Calculated properties

IrSi (space group Pnma), Zn migration by the vacancy mechanism, on Si's site, paired with a vacancy of Si, axes b < a < c by r²SCAN (remark: not checked against measurements) => solute–vacancy binding enthalpy at 0 K (positive when the pair is bound) 0.23 eV
NbB2 (space group No. 191), vanadium diffusing by the vacancy mechanism, substituting for Nb, as a complex with a vacant Nb site by RPBE on r2SCAN geometries (remark: not checked against measurements) => solute–vacancy binding enthalpy at 0 K (positive when the pair is bound) -0.02 eV
Nb2N (space group P-31m), Ir migration by the vacancy mechanism, on Nb's site, paired with a vacancy of Nb by optB86b-vdW on r2SCAN geometries (remark: not checked against measurements) => solute–vacancy binding enthalpy at 0 K (positive when the pair is bound) 0.54 eV